HfZrTiPtAu2Al3 (Pm) by PET-OMAD-S (machine-learned potential) → volume 17 Å³ per atom
TiVAs (P4/nmm) by MACE-MPA-0 (machine-learned potential) → lowest optical phonon at the zone centre (negative if imaginary) 106.3 cm⁻¹
Cr (Pm-3n) by optB86b-vdW → density of states within about 0.2 eV of the Fermi level 0.676 states/eV per atom
Cr4GeSe8 (R-3m), Mn substituting for Cr (site 2 of 2), 1 in 8 by r2SCAN+rVV10 → density of states within about 0.4 eV of the Fermi level 0.382 states/eV per atom, spin polarisation near the Fermi level 61.29 %, net spin moment of the cell 21.36 μB, largest spin moment on one atom 3.421 μB
YSc5N6 (P4/mmm), neutral Y-on-Sc antisite (site 3 of 3), 48-atom cell by r²SCAN → mean outward shift of the defect site's first shell of neighbours 0.064 Å, largest shift of a host atom 0.083 Å
CaTlInPbBr6 (R3) by GGA-PBEsol → static dielectric constant 13
Ba2OsH6 (Fm-3m), (111) surface, slab thickness = 9.2 Å by HSE → electron affinity 0.8 eV
VOF (P4_12_12), (001) surface, slab thickness = 7.6 Å by r²SCAN → surface energy 1.5 J/m²
AuIn2 (Fm-3m), Y substituting for In, 1 in 16 by HSE → density of states within about 0.4 eV of the Fermi level 0.306 states/eV per atom
Ru5Co2 (R-3m) by DFT-LDA → density of states within about 0.4 eV of the Fermi level 1.235 states/eV per atom, spin polarisation near the Fermi level -13.87 %, largest spin moment on one atom 1.414 μB
Ga3AlPAs3 (Pmm2), point defect Hg_{Al}, 1 in every 4 substituted by DFT-LDA (remark: doubtful: it includes the strain energy of another functional's geometry) → substitution energy 1.8 eV
CsAcS2 (R-3m), (11-20) surface, slab thickness = 8.9 Å by HLE17 → electron affinity 1.8 eV
Gd2O3 (Ia-3), point defect Mo_{Gd} (site 2 of 2), 1 in every 16 substituted by r²SCAN → substitution energy 6.0 eV
MgLa2HfO6 (P21/c), N substituting for O (site 3 of 3), 4.17% N by HSEsol → calculated widest gap near the Fermi level 3.068 eV, calculated gap between filled and empty levels 2.191 eV, net spin moment of the cell 1 μB, largest spin moment on one atom 0.536 μB
CdHgZn2Te4 (Amm2), point defect Li_{Hg}, 1 in every 4 substituted by r²SCAN → lattice constant a 4.433 Å, lattice constant b 8.888 Å, lattice constant c 12.75 Å, mean distance from the doped site to its 4 nearest neighbours 2.709 Å, change in volume per atom -1.333 %
Ba2ZnCdO2S2 (Cm) by BLYP (remark: doubtful) → hole mass (harmonic mean over directions) 2.748 m_e
LiZnCl3 (Cmc21), sheet, 3 layers by HSE03 → ionization potential 8.6 eV
TaW (P-1) by r2SCAN+rVV10 → density of states within about 0.4 eV of the Fermi level 0.688 states/eV per atom
FeCo2 (C2/m), (001) surface, slab thickness = 11.9 Å by HSE → density of states within about 0.2 eV of the Fermi level 0.344 states/eV per atom, spin polarisation near the Fermi level -35.81 %, largest spin moment on one atom 3.191 μB
AgAlO2 (Pna2_1), point defect S_{O} (3-fold site), 1 in every 16 substituted by MACE-MPA-0 (machine-learned potential) → substitution energy 2.7 eV
Mg3ScNi4 (P4/mmm) by MACE-MPA-0 (machine-learned potential) → volume 15 Å³ per atom
Fe3ZnC (Pm-3m), Au substituting for Zn, 1 in 8 by GGA-PBEsol → substitution energy 0.7 eV
Na2ZrSe3 (C2/m) by r²SCAN → calculated smallest direct gap 1.858 eV
Ti2MoIr3Si3 (Amm2) by r²SCAN → volume 14 Å³ per atom
Y4InSe3 (I4/mmm), P substituting for Se (site 2 of 2), 1 in 15 by r2SCAN+SOC → density of states within about 0.4 eV of the Fermi level 0.281 states/eV per atom
Sc4Ga2AlBN8 (P1) by DFT-LDA (remark: doubtful: it includes the strain energy of another functional's geometry) → energy of mixing from Sc2GaAlN4 and Sc2GaBN4 in the Cm structure 42.07 meV/atom
Bi2Ge2O7 (C2/m) by HSE12 → calculated smallest direct gap 3.504 eV
Pb6STe4Se (Cm) by GGA-PBEsol → formation energy -0.4 eV per atom
Cd4ZnHgTe6 (P1) by GGA-PBEsol → mean electron effective mass 0.04 electron masses
Y6Cu4AgAu (I4/mmm) by r2SCAN+SOC → formation energy -0.4 eV per atom
A15 Mo3Si (Pm-3n), point defect La_{Mo}, 1 in every 24 substituted by r²SCAN → substitution energy 3.8 eV
Fe2Ni (Pnma) by EAM (force field) (remark: doubtful: it relaxed to a cell whose proportions differ from the given one's by over 8%) → volume 11 Å³ per atom